DFT results

| Crystal | Symmetry | Case | Functional | Remark | Result | experiment |
|---|---|---|---|---|---|---|
| Cu3TaSSe3 | R3m | - | PET-MAD-S 1.6+D3(BJ) (machine-learned potential) | - | directionally averaged lattice thermal conductivity κL at 300 K 5.453 W/m·K; lattice thermal conductivity perpendicular to the c axis at 300 K 5.378 W/m·K; lattice thermal conductivity parallel to c (300 K) 5.603 W/m·K; Tr(κL)/3 at 300 K with zero isotopic mass variance 5.502 W/m·K | - |
| Be2Zn3Se5 | R3m | - | PET-MAD-S 1.6 (machine-learned potential) | - | directionally averaged lattice thermal conductivity κL at 300 K 15.63 W/m·K; lattice thermal conductivity perpendicular to the c axis at 300 K 17.95 W/m·K; Tr(κL)/3 at 300 K with zero isotopic mass variance 16.66 W/m·K | - |
| Al3PSb2 | I-4m2 | at 6 GPa | r²SCAN | doubtful: two programs disagree under PBEsol | directionally averaged lattice thermal conductivity κL at 300 K 28.13 W/m·K; lattice thermal conductivity perpendicular to the c axis at 300 K 31.91 W/m·K; Tr(κL)/3 at 300 K with zero isotopic mass variance 28.49 W/m·K | - |
| GeSi4C4Sn | I-4 | +1.5% uniaxial strain along [001] | PET-OMat-S+D3(BJ) (machine-learned potential) | - | directionally averaged lattice thermal conductivity κL at 300 K 70.89 W/m·K; lattice thermal conductivity perpendicular to the c axis at 300 K 72.56 W/m·K; lattice thermal conductivity parallel to c (300 K) 67.54 W/m·K; Tr(κL)/3 at 300 K with zero isotopic mass variance 80.22 W/m·K | - |
| MgSc2O4 | Fd-3m | - | PET-MAD-S 1.6 (machine-learned potential) | - | directionally averaged lattice thermal conductivity κL at 300 K 23.69 W/m·K; Tr(κL)/3 at 300 K with zero isotopic mass variance 23.91 W/m·K | - |
| Al2BAs3 | P3m1 | +1% [0001] uniaxial strain | PET-OMAD-S (machine-learned potential) | - | directionally averaged lattice thermal conductivity κL at 300 K 29.80 W/m·K; lattice thermal conductivity perpendicular to the c axis at 300 K 31.92 W/m·K; lattice thermal conductivity parallel to c (300 K) 25.55 W/m·K; Tr(κL)/3 at 300 K with zero isotopic mass variance 29.97 W/m·K | - |
| BeZnS2 | P-4m2 | at 6 GPa | PET-OMat-S (machine-learned potential) | - | directionally averaged lattice thermal conductivity κL at 300 K 31.50 W/m·K; lattice thermal conductivity perpendicular to the c axis at 300 K 35.57 W/m·K; lattice thermal conductivity parallel to c (300 K) 23.36 W/m·K; Tr(κL)/3 at 300 K with zero isotopic mass variance 35.10 W/m·K | - |
| In2PN | P-4m2 | - | PET-OMat-S (machine-learned potential) | metallic, and in good metals electrons carry most of the heat; the lattice part leaves out scattering by electrons, so may be too high | directionally averaged lattice thermal conductivity κL at 300 K 29.14 W/m·K; lattice thermal conductivity perpendicular to the c axis at 300 K 30.49 W/m·K; lattice thermal conductivity parallel to c (300 K) 26.44 W/m·K; Tr(κL)/3 at 300 K with zero isotopic mass variance 29.23 W/m·K | - |
| LiAlS2 | P-3m1 | - | r²SCAN | - | directionally averaged lattice thermal conductivity κL at 300 K 5.760 W/m·K; lattice thermal conductivity perpendicular to the c axis at 300 K 7.258 W/m·K; lattice thermal conductivity parallel to c (300 K) 2.763 W/m·K; Tr(κL)/3 at 300 K with zero isotopic mass variance 5.822 W/m·K | - |
| GaN | P4_2/mnm | - | PET-OMAD-S (machine-learned potential) | - | directionally averaged lattice thermal conductivity κL at 300 K 129.2 W/m·K; lattice thermal conductivity perpendicular to the c axis at 300 K 116.1 W/m·K; lattice thermal conductivity parallel to c (300 K) 155.5 W/m·K; Tr(κL)/3 at 300 K with zero isotopic mass variance 139.4 W/m·K | GaN (P63mc): thermal conductivity 2.2 W/(cm K) (n-type), thermal conductivity 2 W/(cm K) (single crystal, 1e+18 carriers per cm³, in the basal plane, 298 K, n-type, laser flash), thermal conductivity 2 W/(cm K) (single crystal, 1e+18 carriers per cm³, along c, 298 K, n-type, laser flash) |
| InAl2N3 | P3m1 | -1% [0001] uniaxial strain | PET-OMat-S (machine-learned potential) | - | directionally averaged lattice thermal conductivity κL at 300 K 72.70 W/m·K; lattice thermal conductivity perpendicular to the c axis at 300 K 87.42 W/m·K; lattice thermal conductivity parallel to c (300 K) 43.26 W/m·K; Tr(κL)/3 at 300 K with zero isotopic mass variance 73.17 W/m·K | - |
| Al3P2As | C222 | at 3 GPa | PET-OMat-S (machine-learned potential) | - | directionally averaged lattice thermal conductivity κL at 300 K 37.76 W/m·K; Tr(κL)/3 at 300 K with zero isotopic mass variance 37.76 W/m·K | - |